r²SCAN+rVV10 gives the etch step Cl2(g) → Cl (on a further Ge) + Cl (on the site's own Ge and its neighbour Ge), with the surface's Ge-Ge and Ge-Ge (the named bond) parted (the first reaction of Cl2 near the Ge-Ge chain bond of (*Ge)(*GeH)2GeCl) on Ge(110), with one H on each top Ge atom (1.36 nm² cell) (remark: so low a frequency is only rough) a transition-state imaginary frequency ν‡ (lower limit) of 74 cm^-1.
harmonic transition-state theory on rev-vdW-DF2 gives the surface step SiH3N(CH3)2* → N(CH3)2* + SiH3* on Si-terminated C54-TiSi2(111) with a preadsorbed CH3CH(CH3)O coverage of 4.4 nm⁻² (cell cross-section 1.36 nm^2) (remark: this method missed its lab check on clean surfaces' barriers; the layer has a lower arrangement that the search missed; the surface itself rearranges; counts from the reactant's rearranged layer; the top may be too high, as its layer is in a higher form than the reactant's; the search may have missed a lower arrangement of the layer; may be too fast, as any rise to the separated fragments isn't counted) a decadic logarithm of the reactive sticking coefficient at 300 °C in the absence of blocking by the layer of -30.5.
r²SCAN with semicore states predicts that an O atom (bonded to 3 In and 1 Zn at 2.06 to 2.19 Å) in amorphous 2:1:2 indium-gallium-zinc oxide (undefected host, quenched structure no. 5) (remark: such values missed their lab check; a learned potential made the glass) has a C_Q (e²qQ/h) of ¹⁷O of -2.64 MHz.
PBEsol predicts that vacancy-compensated Ca-doped Pca2₁ ZrO2, Ca on 6.25% of cation sites and vacancies on 3.12% of O sites ((001) film with ε_xx = ε_yy = +2% in the film plane, one Zr30Ca2O62 SQS supercell, homogeneous reversal, former spacer layers carrying the polarization afterwards and former polar layers acting as spacers) (remark: not checked against measurements; the polar phase is strongly distorted) has a ferroelectric switching barrier of 22.1 meV per formula unit, a reaction energy of polarization switching, E_final − E_initial, without dopant rearrangement of 20.0 meV per formula unit and a spontaneous polarization P_s (half the switched charge along c) of 35.2 μC/cm2.
r²SCAN+rVV10 gives the reaction Si-O + HBr → Si-Br + H-O of one molecule with one Si-O bond in a-SiOCN (11 at.% H, Si40O40N18C10H14 supercell) (transition state of attack on Si bonded to 2 O and 2 C at one representative 1.64 Å bond, displacing O bonded to 2 Si at 120° to that bond) (remark: the glass is a bond-switching model; a higher saddle may lie on the way) a Bader atomic charge Q of the attacked silicon centre of 2.76 e, an AIM charge on the departing oxygen atom of -1.47 e, a net Bader charge on the reacting molecule's Br of -0.62 e and an AIM charge on the hydrogen atom being transferred of 0.63 e.
RPBE gives Ti on Co's site at the prismatic ⟨a⟩ edge dislocation in Co [P63/mmc] (Burgers vector 1/3⟨11-20⟩, line along [0001], glide plane (1-100), one defect per 8.2 Å of line) a d_NN(Ti) in the bulk of 2.56 angstrom, a net charge on the titanium atom from Löwdin population analysis, in the bulk of 0.12 e and a local magnetic moment of Ti in the bulk host (Hirshfeld partitioning) of 0.72 μ_B.
HSE06 predicts that sodium on the aluminum site in aluminum nitride (charge -1, spin 1/2, about Cs symmetry, nucleus: Na with 4 N at 2.17 to 2.22 Å, part of the defect, 2.22 Å from the atom with the most spin) (remark: the isotropic part lacks core polarization) has a ²³Na isotropic hyperfine coupling constant of -8.44 MHz and an anisotropic ²³Na hyperfine constant b (A∥ = a + 2b) of 12.5 MHz.
ωB97M-V/C-PCM//B3LYP-D4 predicts that the aqueous cleavage of the Si-O bond of Si(CH3)2(OH)-OSi(OH)3 (a cluster model of a low-k organosilicate) by HF with HCl (3 further explicit waters, etchant at 1 mol/L, its parts already together, associative path) (remark: this method missed its lab check; the change with temperature is unreliable) has a base-10 logarithm of the per-bond Eyring rate in s⁻¹ at 80 °C and a pre-associated etchant concentration of 1 mol L⁻¹ of 3.1.